Compound, Space group, Case, Method, Result, experiment
manganese chloride, Pbcn, -, "r2SCAN+U+rVV10 fit to orders, Monte Carlo", Néel temperature from energy mapping 112 K, "MnCl2 (CdCl2 type, R-3m): Néel temperature 1.96 K (zero field; second antiferromagnetic transition at 1.81 K, heat capacity)"
YbAuAs, P63mc, no spin, DFT-r2SCAN, formation energy -0.97 eV per atom, -
Cs₂P₄O₁₁, C2, -, DFT-r2SCAN, crystallographic density D_x 2.65 g/cc; formation energy with respect to competing phases 58 meV/atom; cohesive energy 4.98 eV per atom, -
ArCr₂CBr₂, P3̄m1, -, r2SCAN+rVV10, formation energy -0.43 eV per atom, -